Within r2SCAN, interstitial Pd in IrN2 (P21/c) is found to have a volume that one added Pd atom takes up of 20.9 Å³ and a change of the cell's net moment with one Pd atom added of 0.00 μB.